Q: What does r²SCAN give for a N dopant on an O site adjacent to a La dopant on a Hf site in zircon-type HfSiO4 (charge 0, Cs symmetry, local vibrational mode: the only one, mainly a stretch of Si-N, in a phonon gap) (remark: its lab check passed, but had no case like this)?
A: The harmonic vibrational wavenumber is 831 cm-1, the ν̃_harm (¹⁴N → ¹⁵N at the defect's N) is 810 cm-1 and the harmonic wavenumber for ²⁸Si → ³⁰Si substitution at a site 1.76 Å from the N atom of the defect is 825 cm-1.